Calculated properties

| compound | system | functional | H-O distance (bond that the reaction forms) [Å] | H-O Mayer bond order (bond that the reaction forms) |
|---|---|---|---|---|
| transition state of the gas-phase protolysis Sc(acac)3 + HI → Sc(acac)2I + Hacac | singlet path, step 1 of 2; Hacac: acetylacetone (enol), acac: acetylacetonate | ωB97X-D3(BJ) | 1.30 | 0.29 |